Simulation summary

When trigonal AsBrTe in P3m1 is calculated with HSE06+D3, the computed E_g^dir is 1.581 eV and the harmonic average of the effective mass of holes over crystal directions is 0.688 m_0.
We ran r²SCAN on tetragonal B2CaO4 in I4/m and found that its effective mass of electrons is 1.30 m_0.
We ran PBEsol on monoclinic Hf2NiSi2 in C2/m (under biaxial strain of +1.2% in the (001) plane) and found that its electronic DOS in a window of about ±0.2 eV centered on the Fermi energy is 0.531 states/eV per atom, its E_strained − E_unstrained is 3.711 meV per atom and its mean in-plane stress σ_∥ (positive = tensile) is 3.238 GPa.
We ran r²SCAN+rVV10 on trigonal Se2Sn3Te in P-3m1 (initial symmetry P3m1) and found that its atomic volume is 28.4 A^3/atom.
We ran rev-vdW-DF2 on trigonal HfO8W2 in P-3m1 (under biaxial strain of +1% in the (0001) plane) and found that its a is 5.968 Å, its c-axis lattice parameter is 5.688 Å, its ρ is 6.380 g/cm3, its mean nearest-neighbor separation is 1.812 Å, its shortest bond length from O to its first coordination sphere is 1.743 Å and its longest O–neighbour distance in the first coordination sphere is 1.815 Å.
When orthorhombic Al4NiPt2Ru in Cmmm (under biaxial strain of +2% in the (010) plane) is calculated with PET-OMat-S (machine-learned potential), the E_strained − E_unstrained is 3.280 meV per atom and the mean in-plane stress σ_∥ (positive = tensile) is 1.425 GPa.
We ran LDA on orthorhombic BN in Fmm2 and found that its computed band gap is 3.22 eV. Experimentally, BN (phase not stated) has a band gap of 5.9 eV (298 K).
When stannite-type Cu2HgSiTe4 is calculated with PBEsol (remark: doubtful: the gap is so narrow that the bands may be crossed or inverted), the computed E_g^dir is 0.082 eV.
When tetragonal CdHfN2 in I41/amd is calculated with GLLB-SC, the harmonic average of the effective mass of holes over crystal directions is 0.619 m_0.
We ran MVS on hexagonal CoMg2Sn in P63/mmc (under biaxial strain of +1% in the (0001) plane) and found that its electronic DOS in a window of about ±0.2 eV centered on the Fermi energy is 0.585 states/eV per atom.
When orthorhombic AgCuNi12Zn2 in Cmmm is calculated with PBEsol, the atomic volume is 11.1 A^3/atom.
When monoclinic Bi2O4Sr in C2/m (under biaxial strain of -3% in the (100) plane) is calculated with HSE06+D3, the computed band gap is 3.94 eV.
We ran r²SCAN+D3(BJ) on monoclinic H2HfSe2 in C2/m (remark: doubtful) and found that its atomic volume is 21.0 A^3/atom.
When SrHfPb2O6 in F-43m is calculated with PBE0, the computed band gap is 4.97 eV.
We ran r²SCAN+D3(BJ) on orthorhombic Se2Si in Ibam (pressure: 6 GPa) and found that its computed E_g^dir is 2.016 eV.
We ran HSE06 on LaBi2O4Cl in P4/mmm (-0.5% biaxial strain in the (001) plane) and found that its strong optical absorption onset E_onset at 10 μm⁻¹ is 4.317 eV, its reflectivity at 589 nm is 15.48 %, its n at 589 nm is 2.297, its extinction coefficient at 589 nm is 0.000, its n at 193 nm is 2.763 and its extinction coefficient at 193 nm is 1.262.
When tetragonal Cd2GeO4 in I4/mmm is calculated with MACE-MPA-0 (machine-learned potential), the minimum optical phonon frequency ω_min at the Γ point (imaginary modes negative) is -108.1 cm⁻¹.
We ran r²SCAN+SOC on orthorhombic Au2BiSr2 in Immm and found that its electronic DOS in a window of about ±0.2 eV centered on the Fermi energy is 0.410 states/eV per atom.
We ran r²SCAN on PtFe6Ni7 in P4/mmm (at 1.5 GPa) and found that its a is 2.543 Å, its c-axis lattice parameter is 24.72 Å, its ρ is 9.772 g/cm3, its mean nearest-neighbor separation is 2.503 Å, its shortest bond length from Fe to its first coordination sphere is 2.498 Å and its longest Fe–neighbour distance in the first coordination sphere is 2.543 Å.
We ran mBEEF on cubic AlLiPdZr in P-43m and found that its electronic DOS in a window of about ±0.4 eV centered on the Fermi energy is 0.272 states/eV per atom.
We ran PBEsol on MgCd3S2TeSe in Pm and found that its atomic volume is 27.3 A^3/atom.
We ran SevenNet-l3i5 (machine-learned potential) on CoPd3Ni4 in P4/mmm and found that its minimum optical phonon frequency ω_min at the Γ point (imaginary modes negative) is 67.26 cm⁻¹.
When cubic As2W in Pa-3 is calculated with WC (remark: doubtful: it includes the strain energy of another functional's geometry), the relative energy E_rel (reference: C2/m structure) is 678.7 meV per atom.
We ran MS-PBEl on rhombohedral OTi3 in R32 (pressure: 2 GPa) and found that its electronic DOS in a window of about ±0.4 eV centered on the Fermi energy is 0.676 states/eV per atom.